Compound, System, Method, Remark, Result
"(100) surface of Si₀.₅Ge₀.₅ with each dimer capped by OH at silicon and H at germanium, the groups alternating sides along the row", "surface O atom (bonded to H, Si and Ge; 1.4 Å below the adsorbate-free surface's top heavy atom) beside intact adsorbed RuO4, coverage 0.82 per nm²", PBEsol ΔSCF on r2SCAN+rVV10 geometries, "its lab check passed, but had no case like this; one random arrangement of the alloy; at best metastable, as a reacted form is lower; a bond of the surface opens", "O 1s BE (vs. E_vac of the adsorbate-free surface, one-point calibration to experiment) 537.20 eV"
hydroxylated m-HfO₂(1̄11) with terminal and bridging OH coverages of 2.3 and 2.3 nm⁻², "O atom (in C5CrO5; bonded to C, and to Hf of the surface; one of 2 alike) of the adsorbed product of the step Cr(CO)6 → Cr(CO)5* + CO, coverage 0.76 per nm²", PBEsol ΔSCF on r2SCAN+rVV10 geometries, "its lab check passed, but had no case like this; the product may have lower forms; less sure, as electrons probably drifted into a level that the hole pulls down", "O 1s BE (vs. E_vac of the adsorbate-free surface, one-point calibration to experiment) 538.50 eV; O 1s core-level shift with respect to the substrate line 3.15 eV"
(101) surface of α-cristobalite SiO₂ with a single-silanol density of 4.9 nm⁻², "O atom (in a molecule with no bond to the surface; bonded to C and Si; accepting an H bond from O; one of 2 alike) of intact adsorbed SiMe2(OMe)2, coverage 0.61 per nm²", HSE06 ΔSCF on r2SCAN+rVV10 geometries, "its lab check passed, but had no case like this", "O 1s BE (vs. E_vac of the adsorbate-free surface, one-point calibration to experiment) 538.14 eV; O 1s core-level shift with respect to the substrate line 0.18 eV"
bare silicon (111) in the adatom and rest-atom (2×2) reconstruction, "O atom (in ClMoO2; bonded to Mo, and to Si of the surface; one of 2 alike) of reacted MoO2Cl2 (split into ClMoO2 (on Si) and Cl (on Si)), coverage 0.65 per nm²", HSE06 ΔSCF on r2SCAN+rVV10 geometries, "its lab check passed, but had no case like this; the real surface's full reconstruction is left out; other products may be lower; less sure, as electrons probably drifted into a level that the hole pulls down", "O 1s BE (vs. E_vac of the adsorbate-free surface, one-point calibration to experiment) 535.28 eV"
OH-terminated amorphous Ta₂O₅ (4.7 OH nm⁻²), "O atom (in C2H3O2; bonded to C; accepting an H bond from O) of reacted acetic acid (split into C2H3O2 (on Ta) and H (on O)), coverage 0.79 per nm²", HSE06 ΔSCF on r2SCAN+rVV10 geometries, "its lab check passed, but had no case like this; one small patch, and a learned potential made the glass; the surface is metastable, as it has a lower form; other products may be lower", "O 1s BE (vs. E_vac of the adsorbate-free surface, one-point calibration to experiment) 536.27 eV; O 1s core-level shift with respect to the substrate line 0.96 eV"
hydroxylated hexagonal La₂O₃(0001) surface at a coverage of 10.0 OH nm⁻², "surface O atom (bonded to 4 La; 3.4 Å below the adsorbate-free surface's top heavy atom) beside reacted SiCl4 (split into Cl3Si (on O) and Cl (on La)), coverage 0.83 per nm²", r2SCAN ΔSCF on r2SCAN+rVV10 geometries, "its lab check passed, but had no case like this; one of several forms of this termination; the surface is metastable, as it has a lower form; other products may be lower; a little less sure, as it converged slowly", "O 1s BE (vs. E_vac of the adsorbate-free surface, one-point calibration to experiment) 531.61 eV"
"NH₂/NH-terminated a-Si₃N₄ (4.3 NH₂ nm⁻², 4.3 NH nm⁻²)", "O atom (in a molecule with no bond to the surface; bonded to H and C; accepting an H bond from N, donating an H bond to N) of intact adsorbed acetic acid, coverage 0.86 per nm²", PBEsol ΔSCF on r2SCAN+rVV10 geometries, "its lab check passed, but had no case like this; one small patch, and a learned potential made the glass; the surface is metastable, as it has a lower form", "O 1s BE (vs. E_vac of the adsorbate-free surface, one-point calibration to experiment) 536.89 eV"
clean (100)-oriented MgO surface, "surface O atom (bonded to Mg, and to C of the adsorbate; 2.0 Å above the adsorbate-free surface's top heavy atom) beside intact adsorbed Mo(CO)6, coverage 0.71 per nm²", HSE06 ΔSCF on r2SCAN+rVV10 geometries, "its lab check passed, but had no case like this; a bond of the surface opens", "O 1s BE (vs. E_vac of the adsorbate-free surface, one-point calibration to experiment) 535.77 eV; O 1s core-level shift with respect to the substrate line 2.07 eV"